{"compound": "NaZr2VF11", "space_group": "C2/m", "method": "r2SCAN+U", "energy above hull (E_hull) [meV per atom]": 0.0, "crystallographic density D_x [g/cc]": 3.55}
{"compound": "Ba5Au2O8", "space_group": "I4/mmm", "method": "r²SCAN", "energy above hull (E_hull) [meV per atom]": 0.0, "cohesive energy per atom [eV/atom]": 4.77, "crystallographic density D_x [g/cc]": 7.63, "DFT+SOC formation energy [eV/atom]": -2.135}
{"compound": "weberite-type Na2NiGaF7", "method": "r2SCAN+U", "energy above hull (E_hull) [meV per atom]": 3, "crystallographic density D_x [g/cc]": 3.79}
{"compound": "Cs2LiPO4", "space_group": "Cmc21", "method": "r²SCAN", "energy above hull (E_hull) [meV per atom]": 0.0, "cohesive energy per atom [eV/atom]": 4.66, "crystallographic density D_x [g/cc]": 4.31}
{"compound": "Al2(PO4)(OH)3", "space_group": "C2/m", "method": "r²SCAN", "energy above hull (E_hull) [meV per atom]": 0.0, "cohesive energy per atom [eV/atom]": 5.23, "crystallographic density D_x [g/cc]": 2.68, "observed": "density 2.696 g/cm³ (augelite, measured specific gravity)"}
{"compound": "HgCdO2", "space_group": "C2/m", "method": "r²SCAN", "energy above hull (E_hull) [meV per atom]": 0.0, "cohesive energy per atom [eV/atom]": 2.66, "crystallographic density D_x [g/cc]": 8.83, "DFT+SOC formation energy [eV/atom]": -0.863}
{"compound": "Ag2GeSeS2", "space_group": "Cmc2_1", "method": "r²SCAN", "energy above hull (E_hull) [meV per atom]": 9, "cohesive energy per atom [eV/atom]": 3.29, "crystallographic density D_x [g/cc]": 5.07}
{"compound": "Y2VO4(PO4)", "space_group": "I-4m2", "method": "r²SCAN", "energy above hull (E_hull) [meV per atom]": 6, "cohesive energy per atom [eV/atom]": 6.54, "crystallographic density D_x [g/cc]": 4.23}